Calculated properties

With rev-vdW-DF2, we obtain for Al/Co-terminated CoAl(110) with adsorbed Al(CH3)Cl (remark: this method missed its lab check) a ΔE_form (ref. Al(s), CH4(g), HCl(g), H2(g)) of -2.17 eV.

With ωB97M-V//r²SCAN+rVV10, we obtain for the reaction [C2H3O2]* + Ru(EtCp)(dmpd) → dmpd* + [C2H3O2]Ru(EtCp) (Ru(EtCp)(dmpd) = (2,4-dimethylpentadienyl)(ethylcyclopentadienyl)ruthenium) at a full inhibitor layer of acetic acid (bound by AcOH + OH* → C2H3O2* + H2O; 3.4 per nm²), less one molecule per cell, on a-SiO2 with an OH site density of 4.1 sites/nm² (A = 1.45 nm² per cell) (remark: not checked against measurements; a higher saddle may lie on the way; from a constrained structure, not a true saddle; one patch of a glass that a learned potential made; the slab has a lower form) a transition-state energy relative to the separated reactants of 3.42 eV and an ETS − EIS, with the adsorbed state as initial state (IS) of 4.31 eV.

Calculations on the reaction Mo(CO)6 → Mo(CO)5* + CO at a full inhibitor layer of butylamine (bound by BuNH2 + OH* → C4H10N* + H2O; 3.6 per nm²) on amorphous Al2O3 with 7.2 OH per nm² (1.11 nm² cell) with r²SCAN+rVV10 (remark: not checked against measurements; one patch of a glass that a learned potential made; the separated products may be too high; the slab has a lower form) yield an energy of the separated products relative to the separated reactants of 0.70 eV.

With RPBE//rev-vdW-DF2, we obtain for Rh(C2H4)Cp adsorbed on Si-terminated MnP-type RhSi(011) (axes b < a < c) (remark: the same calculation in rev-vdW-DF2 missed its lab check) a reaction energy of formation from solid rhodium, gaseous CH4 and gaseous H2 of 8.40 eV.

With RPBE//rev-vdW-DF2, we obtain for the reaction RhO(EtCp)* → RhO* + (EtCp)* on Rh(211) (remark: a bond is so stretched that an adsorbate may be little more than its pieces; the saddle has no imaginary mode on a rigid slab; the barrier may be far too high, as the path may not begin at the reactant's lowest pose) an ETS − EIS, with the adsorbed reactant as initial state of 0.33 eV.

Calculations on a β-Ga2O3 film (C2/m phase, (-201) orientation, free-standing, 6 cation layers) (Miller indices referred to a 12.2 × 3.0 × 5.8 Å cell, 2×1 surface cell, 1 H2O adsorbed per 45 Å² cell on each surface) with r²SCAN+rVV10 (remark: not checked against measurements; sensitive to the arrangement of H; the k-mesh can miss a band edge) yield an ionization energy averaged over both surfaces of 7.34 eV, an E_vac − E_CBM averaged over both faces of 4.51 eV and a computed VBM–CBM gap (counting any surface states) of 2.83 eV.

With LAK, we obtain for substitutional C at the O site in orthorhombic Hf0.5Zr0.5O2 between TiN(111) electrodes with an excess of 5.6 O per nm² (1.4 Å from the outermost atomic plane of the electrode at interface 2, coordinated by 3 Ti and 1 Zr, 6.3×10¹³ cm⁻²) (remark: one site in one model; the oxide holds a little charge at the Fermi level; only its sign was checked against measurements) a change in n-type Schottky barrier height, ΔSBH_n (positive with rising EWF) of 0.12 eV.

With scalar-relativistic Hartree-Fock, we obtain for an isolated neutral Se–Lu atom pair (lowest electronic state found, relative to the separated-atom limit) (remark: not checked against measurements) an interaction energy at a separation of 1.4 Å of 36.46 eV, an interaction energy at a separation of 1.5 Å of 24.17 eV, an interaction energy at a separation of 1.6 Å of 15.59 eV, an interaction energy at a separation of 1.8 Å of 4.891 eV, an interaction energy at a separation of 2 Å of -0.329 eV and an interaction energy at a separation of 2.2 Å of -2.555 eV.